formula & case & theory & remark & result \\
\hline
Y in place of Hf at the 180° domain wall on (010) in polar orthorhombic (Pca21) HfO2 & with the tetragonal pattern reversed and the polar layers in register, which is locally Pbca, charge -1, defect at (0, 0, 0) of the non-polar parent's cell, one defect per 53 Å² of wall, wall moving with oxygen staying in its cation tetrahedron & HSE06 on r2SCAN+rVV10 geometries & not checked against measurements; uncorrected for its images' field, which can attract the wall & activation energy of the single wall step that crosses the defect, taken in the easier direction 1.789 eV; E_b (wall step through the defect, harder direction) 1.814 eV; maximum cumulative energy rise as the domain wall passes the defect, easier direction 2.111 eV; maximum cumulative energy rise as the domain wall passes the defect, harder direction 2.153 eV \\
Ta in place of Hf paired with N in place of O at the 180° domain wall on (010) in polar orthorhombic (Pca21) HfO2 & opposite sign of tetragonal distortion in the two domains, no polar-layer offset, local Pbca structure, defect of charge 0 at fractional coordinates (0, 0, 0) and (0.25, -0.25, -0.25) of the paraelectric parent, 3-coordinated oxygen site, wall area 53 Å² per defect, oxygen crosses the cation plane as the wall moves & LDA on r2SCAN+rVV10 geometries & not checked against measurements & activation energy of the single wall step that crosses the defect, taken in the easier direction 0.832 eV; E_b (wall step through the defect, harder direction) 1.153 eV; maximum cumulative energy rise as the domain wall passes the defect, easier direction 0.848 eV; maximum cumulative energy rise as the domain wall passes the defect, harder direction 1.225 eV; domain-wall motion barrier without the defect, for the same wall area 0.840 eV \\